At the HSE06 on r2SCAN geometries level, an O atom (bonded to 2 In and 2 Ga; 2.84 Å from the defect) at an O vacancy holding two H (charge 0; as two H on metals; the missing O was bonded to 2 In and 2 Ga; nearest metals In at 1.9 Å, Ga at 2.1 Å, In at 2.1 Å, Ga at 2.9 Å and Ga at 3.4 Å) in a-InGaO (In:Ga = 2:1) (remark: such values missed their lab check; a learned potential made the glass; includes a lasting rearrangement of the glass) shows a ¹⁷O QCC (C_Q) of 2.01 MHz.

According to HSE06 on r2SCAN geometries, an O atom (bonded to 4 Zn; 3.43 Å from the defect) at an O vacancy holding two H (charge +2; as one H on metal and a hydroxyl; the missing O was bonded to 2 Ga and 1 Zn; nearest metals Ga at 1.7 Å, Zn at 2.0 Å, Ga at 2.9 Å, Zn at 3.0 Å and Ga at 3.3 Å) in a-GaZnO (Ga:Zn = 1:5) (remark: such values missed their lab check; a learned potential made the glass) has a ¹⁷O QCC (C_Q) of 1.94 MHz.

At the HSE06 on r2SCAN geometries level, an O atom (bonded to 2 Ga and 1 Zn; 3.23 Å from the defect) at an O vacancy holding two H (charge 0; as two H on metals; the missing O was bonded to 1 Ga and 3 Zn; nearest metals Ga at 1.8 Å, Zn at 2.1 Å, Zn at 2.2 Å, Zn at 3.1 Å and Zn at 3.2 Å) in a-GaZnO (Ga:Zn = 1:2) (remark: such values missed their lab check; a learned potential made the glass; includes a lasting rearrangement of the glass) shows a ¹⁷O QCC (C_Q) of 5.56 MHz.

According to HSE06 on r2SCAN geometries, an O atom (bonded to 3 In and 1 Zn; 3.04 Å from the defect) at an O vacancy holding one H (charge +1; as H on metal; the missing O was bonded to 3 In; nearest metals In at 2.0 Å, In at 2.0 Å, In at 2.2 Å, Zn at 3.3 Å and In at 3.6 Å) in amorphous In-Zn oxide (In:Zn = 5:1) (remark: such values missed their lab check; a learned potential made the glass) has a ¹⁷O QCC (C_Q) of -3.31 MHz.

According to r2SCAN with semicore states, an O atom (bonded to 2 In and 1 Ga at 1.81 to 2.11 Å) in amorphous In-Ga oxide (In:Ga = 1:5) (defect-free, quenched sample 6) (remark: such values missed their lab check; a learned potential made the glass) has a ¹⁷O QCC (C_Q) of 5.23 MHz.

According to r2SCAN with semicore states, an O atom (bonded to 3 Ga at 1.84 to 1.91 Å) in a-GaZnO (Ga:Zn = 5:1) (sample 8, generated by quenching, no defect introduced) (remark: such values missed their lab check; a learned potential made the glass) has a ¹⁷O QCC (C_Q) of 4.25 MHz.

At the LAK on r2SCAN geometries level, an O atom (bonded to 3 In and 1 Zn; to 2 In and 2 Zn without the defect; 3.10 Å from the defect) at interstitial H (charge -1; as H on metal; nearest metals Zn at 1.7 Å, In at 1.9 Å, Zn at 2.9 Å, Zn at 3.4 Å and Ga at 3.5 Å) in a-InGaZnO (In:Ga:Zn = 2:1:3) (remark: such values missed their lab check; a learned potential made the glass; usually not the lowest form at this charge; includes a lasting rearrangement of the glass) shows a ¹⁷O QCC (C_Q) of 1.94 MHz.

According to LAK on r2SCAN geometries, an O atom (bonded to 1 In and 3 Zn; 4.00 Å from the defect) at an O vacancy holding one H (charge -1; as H on metal; the missing O was bonded to 2 In and 2 Zn; nearest metals Zn at 1.9 Å, In at 1.9 Å, Zn at 2.4 Å, In at 2.6 Å and Zn at 3.0 Å) in a-InZnO (In:Zn = 1:2) (remark: such values missed their lab check; a learned potential made the glass; it may ionize in a larger cell; metals trap two of the electrons, and in HSE06 such forms are almost never as stable as charge +1) has a ¹⁷O QCC (C_Q) of -1.73 MHz.

According to r2SCAN, an O atom (bonded to 2 In and 1 Zn; 2.95 Å from the defect) at interstitial H (charge -1; as a hydroxyl; nearest metals Zn at 2.3 Å, Zn at 2.4 Å, In at 3.0 Å, Ga at 3.0 Å and In at 3.0 Å) in non-crystalline InGaZnO4 formed by cooling at 270 kelvin per picosecond (remark: such values missed their lab check; a learned potential made the glass; metals trap two of the electrons, and in HSE06 such forms are almost never as stable as charge +1) has a ¹⁷O QCC (C_Q) of 4.47 MHz and an asymmetry parameter η of the electric field gradient tensor of 0.69.

At the HSE06 on r2SCAN geometries level, an O atom (bonded to 1 Ga and 2 Zn; 3.57 Å from the defect) at interstitial H (charge -1; as a hydroxyl; nearest metals Zn at 2.4 Å, Zn at 2.4 Å, Ga at 2.8 Å, In at 2.9 Å and Ga at 3.0 Å) in amorphous In-Ga-Zn oxide (In:Ga:Zn = 2:1:1) (remark: such values missed their lab check; a learned potential made the glass; it may ionize in a larger cell; metals trap two of the electrons, and in HSE06 such forms are almost never as stable as charge +1) shows a ¹⁷O QCC (C_Q) of 4.08 MHz.

According to r2SCAN, an O atom (bonded to 2 In and 2 Ga; 2.86 Å from the defect) at interstitial H (charge +1; as a hydroxyl; nearest metals Ga at 2.5 Å, Ga at 2.5 Å, Ga at 3.3 Å, Zn at 3.4 Å and Ga at 3.5 Å) in a-InGaZnO (In:Ga:Zn = 1:3:2) (remark: such values missed their lab check; a learned potential made the glass) has a ¹⁷O QCC (C_Q) of -1.78 MHz and an asymmetry parameter η of the electric field gradient tensor of 0.67.

At the LAK on r2SCAN geometries level, an O atom (bonded to 3 In and 1 Ga; 3.92 Å from the defect) at an O vacancy (charge 0; the missing O was bonded to 3 In and 1 Ga; nearest metals In at 1.8 Å, In at 2.0 Å, Ga at 2.1 Å, In at 2.7 Å and Ga at 3.7 Å) in amorphous In-Ga oxide (In:Ga = 3:1) (remark: such values missed their lab check; a learned potential made the glass; it may ionize in a larger cell) shows a ¹⁷O QCC (C_Q) of -2.04 MHz.

According to HSE06 on r2SCAN geometries, an O atom (of a hydroxyl; neighbours In at 2.24 Å (which has 6 O), In at 2.28 Å (6 O), In at 2.34 Å (6 O); H at 0.996 Å; 1.0 Å from the defect) at interstitial H (charge +1; as a hydroxyl; nearest metals Zn at 2.4 Å, In at 2.5 Å, In at 2.6 Å, In at 2.7 Å and In at 3.0 Å) in amorphous In-Ga-Zn oxide (In:Ga:Zn = 5:1:6) (remark: such values missed their lab check; a learned potential made the glass; the structure isn't a minimum in HSE06) has a ¹⁷O QCC (C_Q) of -4.76 MHz and an asymmetry parameter η of the electric field gradient tensor of 0.07.

According to HSE06 on r2SCAN geometries, an O atom (bonded to 3 In and 1 Ga; 2.86 Å from the defect) at an O vacancy holding one H (charge +1; as H on metal; the missing O was bonded to 3 In and 1 Ga; nearest metals In at 2.1 Å, In at 2.3 Å, In at 2.3 Å, Ga at 2.4 Å and Ga at 3.7 Å) in a-InGaZnO (In:Ga:Zn = 3:2:1) (remark: such values missed their lab check; a learned potential made the glass) has a ¹⁷O QCC (C_Q) of -1.64 MHz.

At the LAK on r2SCAN geometries level, an O atom (bonded to 2 In, 1 Ga and 1 Zn; 3.98 Å from the defect) at an O vacancy (charge 0; the missing O was bonded to 2 In and 1 Zn; nearest metals In at 1.8 Å, Zn at 2.0 Å, In at 2.1 Å, In at 3.5 Å and Ga at 3.5 Å) in a-InGaZnO (In:Ga:Zn = 4:2:3) (remark: such values missed their lab check; a learned potential made the glass; the sign means little, as η is near 1) shows a ¹⁷O QCC (C_Q) of -1.67 MHz.

At the LAK on r2SCAN geometries level, an O atom (bonded to 1 In, 1 Ga and 1 Zn at 1.83 to 2.09 Å) in amorphous In-Ga-Zn oxide (In:Ga:Zn = 2:3:1) (defect-free, quenched sample 3) (remark: such values missed their lab check; a learned potential made the glass) shows a ¹⁷O QCC (C_Q) of 3.97 MHz.